{"compound": "low-temperature Co3Sn2", "system": "Co and Sn on each other's sites, charge: 0", "method": "DFT (r2SCAN)", "energy to exchange two nearby atoms [eV]": 1.40}
{"compound": "Na2ZnS2", "space_group": "Ibam", "system": "Na and Zn on each other's sites, charge: 0", "method": "DFT (r2SCAN)", "energy to exchange two nearby atoms [eV]": 1.66}
{"compound": "TaO2", "space_group": "I4_1/a, #88", "system": "O and Ta on each other's sites, charge: 0", "method": "DFT (r2SCAN)", "remark": "ends as another defect, in which an exchanged atom lies far from the site that it was given", "energy to exchange two nearby atoms [eV]": 6.15}
{"compound": "Ca2FeAlPO3", "space_group": "P4/nmm, #129", "system": "Al and Ca on each other's sites, charge: 0", "method": "DFT (r2SCAN)", "energy to exchange two nearby atoms [eV]": 4.27}
{"compound": "MgAgAs-type HoAuSn", "system": "Au and Sn on each other's sites, charge: 0", "method": "DFT (r2SCAN)", "energy to exchange two nearby atoms [eV]": 2.96}
{"compound": "Ni3PtSi4", "space_group": "P2_1/m, #11", "system": "Ni and Pt on each other's sites, charge: 0", "method": "DFT (r2SCAN)", "energy to exchange two nearby atoms [eV]": 0.08}
{"compound": "ZnInGaO4", "space_group": "R3m, #160", "system": "Ga and Zn on each other's sites, charge: 0", "method": "DFT (r2SCAN)", "energy to exchange two nearby atoms [eV]": -0.17}
{"compound": "YPtSb", "space_group": "F-43m", "system": "Sb and Y on each other's sites, charge: 0", "method": "DFT (r2SCAN)", "energy to exchange two nearby atoms [eV]": 5.54}